Computed values

Formula & Symmetry & Case & Functional & Result \\
\hline
MgAl2S4 & R-3m & H interstitial & HSE06 & transition level above valence band (+1/-1) 1.44 eV; transition level below conduction band (+1/-1) 1.54 eV \\
wurtzite GaN & P63mc & Be on Ga's site next to In on Ga's site & HSE06 & transition level above valence band (0/-1) 0.43 eV; transition level below conduction band (0/-1) 2.77 eV \\